Computed values

At the r2SCAN level, GaTi3C2 MAX phase (spin-orbit: if heavy) shows an electrical resistivity due to phonon scattering at room temperature in the direction of highest conductivity (r²SCAN plus any spin-orbit coupling correction) of 13.54 μΩ·cm, a resistivity anisotropy ρ_max/ρ_min (r2SCAN, with any spin-orbit correction) of 5.45, a phonon-limited resistivity at 77 K from the Ziman formula (r2SCAN, including any spin-orbit correction) of 2.32 μΩ·cm, a temperature coefficient of the phonon-limited resistivity at room temperature (r2SCAN, with any spin-orbit correction) of 0.415 % per K, a τ_Drude (300 K, r2SCAN, SOC-corrected where applicable) of 20.5 fs and an ωp (r2SCAN + SOC correction, if any) of 3.58 eV.
At the Boltzmann equation in PET-OMat, on a structure that the potential relaxed and DFT didn't level, AuCrO4 [P-1] (temperature: 300) (remark: without scattering by spins) shows a κL along b at room temperature (BTE, MLIP) of 6.96 W/m-K and a c-axis lattice thermal conductivity at room temperature from the Boltzmann transport equation with a machine-learned potential of 5.97 W/m-K.
At the r2SCAN level, V6Mo5Ir [Immm] shows a magnetization M of 0.00 Bohr magnetons per atom.
At the r2SCAN level, monoclinic Al3AgY3 [C2/m, monoclinic] shows a mass density of 4.55 g cm⁻³, a signed distance to the hull of all other phases (positive above) of 19 meV per atom, a cohesive energy per atom of 4.18 eV/atom and a total density of states (TDOS) at EF of 0.60 per eV per atom.
According to PBE0, orthorhombic Ga4K2O7 [C2221, orthorhombic] (remark: without LO-TO splitting) has a highest optical phonon frequency at Γ of 871 1/cm.
At the phonons alone in r2SCAN, at 300 K level, tetragonal GaCu3Se4 [I-42m, tetragonal] shows an electron λ_mfp (300 K, r2SCAN, any SOC correction applied) of 6.4 nm and a phonon-limited electrical resistivity at room temperature (r2SCAN, including any spin-orbit correction) of 29.83 μΩ·cm.
At the PBEsol, with HSE06's band energies level, tetragonal Zn2GeSe4 [I-42m, tetragonal] shows a relative contribution of acoustic phonons to the resistivity for conduction electrons, to the nearest 5 per cent of 0.00 %, a τm (electrons) of 48 fs, a best-axis electron mobility from a full-matrix-element calculation of 410 cm2/V·s, an n-type Seebeck coefficient magnitude predicted by that model for 10¹⁸ carriers/cm³ of 270 μV K⁻¹, an n-type density-of-states effective mass from HSE06 bands of 0.21 m_e and a relative contribution of acoustic modes to the resistivity of holes, to the nearest 5% of 5 %.
At the r2SCAN level, orthorhombic OsTb3B7 [Cmcm, orthorhombic] shows a bulk modulus B of 183 GPa.